At the r²SCAN level, MoSi6Ti2 (#70) shows a crystallographic density Dx of 4.85 g/cc, a signed distance to the hull of all other phases (positive above) of 29 meV atom⁻¹, an E_coh of 5.27 eV/atom and an electronic density of states at the Fermi level N(EF) of 0.43 per eV per atom. At the r²SCAN level, Pb2SmTl (#123) shows a crystallographic density Dx of 11.21 g/cc, a signed distance to the hull of all other phases (positive above) of -4 meV atom⁻¹ and an electronic density of states at the Fermi level N(EF) of 0.27 per eV per atom. At the r2SCAN+rVV10 level, GeK2Mn4Te3 (#38) shows a crystallographic density Dx of 4.57 g/cc, a signed distance to the hull of all other phases (positive above) of 111 meV atom⁻¹ and an E_coh of 3.35 eV/atom. According to r2SCAN+rVV10, strontium triarsenide (#12) has a crystallographic density Dx of 4.88 g/cc, a signed distance to the hull of all other phases (positive above) of 79 meV atom⁻¹ and an E_coh of 3.45 eV/atom. At the r²SCAN level, AgNa4Pt4Sn (#5) shows a crystallographic density Dx of 8.52 g/cc, an E_coh of 3.57 eV/atom and an electronic density of states at the Fermi level N(EF) of 0.32 per eV per atom. At the r²SCAN level, I3NNa2Sr2 (#166) shows a crystallographic density Dx of 4.34 g/cc, a signed distance to the hull of all other phases (positive above) of 42 meV atom⁻¹ and an E_coh of 3.14 eV/atom. According to PBE, S4SnTi3V2 (#187) has a crystallographic density Dx of 5.33 g/cc, a signed distance to the hull of all other phases (positive above) of 80 meV atom⁻¹, an E_coh of 5.23 eV/atom and an electronic density of states at the Fermi level N(EF) of 0.36 per eV per atom. According to PBE, SbB3O6 (C2) has a crystallographic density Dx of 1.01 g/cc, a signed distance to the hull of all other phases (positive above) of 24 meV atom⁻¹ and an E_coh of 6.13 eV/atom.